- elementary step HI_ad → H_ad + I_ad on the Mo(110) surface in the presence of 2.9 coadsorbed (CH3)3CN per nm², 1.75 nm² cell: harmonic transition-state theory on optB88-vdW//rev-vdW-DF2 (remark: the same calculation in rev-vdW-DF2 missed its lab check on clean surfaces' barriers; any barrier to entering the layer is left out; the saddle is mainly another motion than the bond's breaking) log10 of the reaction probability per collision from the gas (300 °C, if the layer doesn't block it) 0.0